AlAs (aluminum arsenide), migration of the oxygen interstitial, neutral charge state by r²SCAN (remark: The program warned of excitonic_instability at the lowest form or on the highest hop, so an electronic state may not be the lowest) -> ΔE_m for three-dimensional migration 1.38 eV
ZnSe (F-43m), N migration by the interstitial mechanism, zinc-blende, charge 0, unpaired electrons: 1 by r²SCAN -> ΔE_m for 3D migration 1.25 eV
Ba1 Cu1 Te3 Y1 (Cmcm, #63), migration of the copper interstitial, ion charge: 1, path: the easiest by r²SCAN+rVV10 on a learned potential's paths -> migration energy 0.76 eV
Ta1 Zn2 (P6₃/mmc, #194), migration of the zinc interstitial, path: the easiest by r²SCAN on a learned potential's paths -> migration energy 0.14 eV
tetragonal stannous oxide, migration of the iron interstitial, 1+ charge state, unpaired electrons: 3 by RPA+ on HSE06's orbitals (remark: this method missed its lab check) -> hopping barrier within the (0 0 1) plane 0.45 eV
bulk 2H-molybdenum disulphide, migration of the magnesium interstitial, 2+ charge state by r²SCAN -> barrier to migration along the (0 0 1) plane 1.08 eV
BeO, Cu migration by the interstitial mechanism, wurtzite, charge +1 by HSE06 (remark: this method missed its lab check) -> hopping barrier within the (0 0 1) plane 0.39 eV
SrTiO3 (I4/mcm), S migration by the vacancy mechanism, tetragonal, on O's site, paired with a vacancy of O, charge +2 by r²SCAN -> ΔE_m for 3D migration 0.97 eV, peak energy of the highest guest-atom jump 0.73 eV
Ru (ruthenium metal), diffusion of the Mg_Ru-V_Ru complex by r²SCAN -> ΔE_m for 3D migration 2.31 eV, peak energy of the highest guest-atom jump 0.73 eV, activation energy for diffusion 4.88 eV, vacancy formation energy 2.89 eV, impurity-vacancy binding energy (positive for attraction) 0.32 eV
post-perovskite calcium iridate, calcium vacancy hopping, path: the easiest by r²SCAN on a learned potential's paths -> migration energy 1.34 eV
monoclinic hafnia, oxygen vacancy hopping, 2+ charge state by RPA+ on HSE06's orbitals (remark: not checked against measurements) -> migration barrier for the third-shortest hop (2.65 Å) 0.93 eV
bulk 2H-tungsten diselenide, migration of the zinc interstitial, 2+ charge state by r²SCAN -> barrier to migration along the (0 0 1) plane 0.55 eV